Calculated properties

Q: What does LDA give for tetragonal SnPbSe2 (P4/mmm)?
A: The mean atomic volume is 26.4 Å³/atom.

Task: estimate the rVV10 result for WSeTe (Cm) (+1.6% biaxial strain in the (001) plane).
Answer: mean atomic volume 24.7 Å³/atom

Task: estimate the rigid-ion Morse (force field) result for rhombohedral SnAl2SrO6 (R32).
Answer: mean atomic volume 10.5 Å³/atom

Q: What does PBE give for PdNiGe (P3m1)?
A: The mean atomic volume is 14.2 Å³/atom.